Simulation summary

Crystal  Symmetry  System  Theory  Remark  Result  experiment
double perovskite IrLa₂NiO₆  -  -  r²SCAN+U  -  dNN(Ir–O) 2.00 Å; dNN(Ni–O) 2.05 Å; dNN(La–O) 2.40 Å  -
F₈Mg₂NiSr (110)  Cmmm  top layer a half-occupied layer of Mg, then F, from the bulk band edges  HSE  -  valence band maximum below the vacuum level 8.42 eV  -
Sr2GaSiP  P21/m  Si vacancy, in the growth that favours it most  r²SCAN+rVV10 with HSE06 band edges  further charges may be stable  formation energy ΔEf with the Fermi level at the center of the bandgap 1.58 eV  -
rhombohedral chromium(III) sulfide  -  -  r²SCAN  -  formation energy from the elements -1.04 eV atom⁻¹  Cr2S3 (phase not stated): formation enthalpy -432.3 kJ/mol (298.15 K)